Crystal & Symmetry & Case & Functional & Result & observed \\
\hline
AuSb & R-3m & (11-20) surface, 6.1 Å film & rev-vdW-DF2 & E_vac − EF 4.83 eV & - \\
MnRhP (010) surface & Pnma & 3.6 Å film & GGA-PBEsol & E_surf 1.98 J m-2 & - \\
K2SCl4Br2 & I4/m & (101) surface, 22.7 Å film & HSE & calculated minimum direct band gap 2.648 eV & - \\
SiGe (010) surface & P21/m & 5.9 Å film, hydrogen-capped & r²SCAN & calculated VBM–CBM gap 1.74 eV & Si0.5Ge0.5 (alloy, amorphous): optical gap = 1.43 eV (film, hydrogenated a-Si,Ge:H, about 50 at.% Ge, magnetron sputtered, Tauc plot) \\